Simulation summary

[GFN1-xTB (tight binding)] Ga₃AlP₃N [Amm2, orthorhombic] (remark: without LO-TO splitting): ω_max(Γ) = 366 1/cm
[PET-MAD-S 1.6 (machine-learned potential)] Ca₂AgCuP₂ [P-6m2, hexagonal] (remark: without LO-TO splitting): ω_max(Γ) = 308 1/cm
[DFT (PBEsol)] Ta2Nb3W [R-3m] (remark: without LO-TO splitting): ω_max(Γ) = 364 1/cm
[PET-OMAD-S (machine-learned potential)] ordered Sc₀.₅In₀.₅N [Pmmn, orthorhombic] (remark: without LO-TO splitting): ω_max(Γ) = 564 1/cm
[DFT (PBEsol)] TaAgCo₂ [P4/mmm, tetragonal] (remark: without LO-TO splitting): ω_max(Γ) = 250 1/cm
[DFT (PBEsol)] MnAlF5 [Immm] (remark: without LO-TO splitting): ω_max(Γ) = 658 1/cm
[DFT (r2SCAN)] Y3Rh2Ag [P4/mmm], -0.75% biaxial strain in the (001) plane (remark: without LO-TO splitting): ω_max(Γ) = 187 1/cm
[PET-MAD-S 1.6 (machine-learned potential)] Ag2Zn2AlGaS6 [P1] (remark: without LO-TO splitting): ω_max(Γ) = 460 1/cm
[DFT (PBEsol)] merenskyite (PdTe₂), -2% [11-20] uniaxial strain (remark: without LO-TO splitting): ω_max(Γ) = 187 1/cm
[DFT (PBEsol)] ordered Cd₀.₂₅Zn₀.₇₅Se [P-4m2, tetragonal] (remark: without LO-TO splitting): ω_max(Γ) = 229 1/cm
[DFT (r2SCAN)] AgCuPbSiTe₄ [I-4, tetragonal] (remark: without LO-TO splitting): ω_max(Γ) = 333 1/cm
[DFT (PBEsol)] HfPd2P2 [P-3m1] (remark: without LO-TO splitting): ω_max(Γ) = 332 1/cm